Computed values

- reconstructed OH-terminated amorphous SiO2 after addition of HCl at 0.7 per nm², recoil ejection of H from the surface, kick along the outward normal to the H atom and not to its ligands, which has 1 H-Cl bond to the surface or its ligands and lies 0.71 Å below the highest atom, 1.45 nm² cell at 0 K: r2SCAN molecular dynamics (remark: not checked against measurements; a learned potential made the glass) recoil ejection threshold 5.93 eV, minimum recoil energy for ejection over the removal energy at frozen geometry 1.26
- GaP (F-43m) with Mg on 6.25% of the Ga sites (1.5×10²¹ cm⁻³), periodic array of neutral dopants, at the undoped r2SCAN lattice, no spin-orbit coupling: DFT-r2SCAN (remark: not checked against measurements) depth of the Fermi level below the VBM 0.292 eV, conduction band minimum relative to the Fermi level 2.152 eV